DFT results

A Zn atom (bonded to 4 O at 1.88 to 2.06 Å) in amorphous InGaZnO<sub>4</sub> generated with a cooling rate of 3 K/ps (pristine structure from quench run 7) was studied in HSE06 on r2SCAN geometries (remark: such values missed their lab check; a learned potential made the glass), where its ⁶⁷Zn quadrupole coupling constant (C_Q) equals 25.2 MHz.